Calculated properties

r²SCAN run on TmNi4P2 (P42/mnm) finished: relative increase in electrical resistivity with temperature at 300 K = 0.38 % per K, electrical resistivity at 77 K = 5.7 micro-ohm cm, ρ_wire (8 nm, 300 K, best of three axes) = 49 micro-ohm cm, current-weighted average electron MFP ⟨ℓ⟩ at 300 K = 3.9 nm, Drude relaxation time at 300 K = 15 fs, electronic thermal conductivity LσT at 300 K (Wiedemann–Franz) = 16 W/(m K)
r²SCAN run on B2Cu2S3Se (#5) finished: RI for light linearly polarised in the direction θ = 86° (from z), φ = 0° (from x) = 2.802, n (E ∥ b) = 2.837, RI for light linearly polarised in the direction θ = 4° (from z), φ = 180° (from x) = 2.887
r²SCAN+rVV10 run on Ba2Bi2Mg (#36) finished: root-mean-square displacement of barium atoms along a at 298 K = 0.115 Å, rms displacement of Ba along the b axis at 298 K = 0.129 Å, root-mean-square displacement of barium along the c axis at 298 K = 0.138 Å, root-mean-square displacement of magnesium atoms along a at 298 K = 0.113 Å, rms displacement of Mg along the b axis at 298 K = 0.129 Å, root-mean-square displacement of magnesium along the c axis at 298 K = 0.141 Å
r²SCAN+rVV10 and r²SCAN run on CsBrF (I4/mmm) finished: frequency ω of the strongest infrared-active mode = 139 cm⁻¹, IIR of the strongest band = 418 km/mol, IR intensity summed over all modes = 578 km/mol, maximum polar-mode LO frequency ωLO = 287 cm⁻¹